First-principles data

[r2SCAN] tetragonal Sr₂Cs₃H₇ [I4/mmm, #139]: magnetic moment per atom = 0.00 μB/atom
[r2SCAN] monoclinic Gd₅Te₇ [C2/m, #12], Hᵢ defect: Eb of one added H atom = 0.05 eV, change in cell volume induced by one extra hydrogen atom = 5.6 Å³, H-induced change in net cell magnetic moment (one atom added) = 0.06 μ_B